First-principles data

LiFePtO4 (Imma) by r²SCAN+U → elastic constant C44 63.4 GPa, elastic constant C55 56.9 GPa, elastic constant C66 43.7 GPa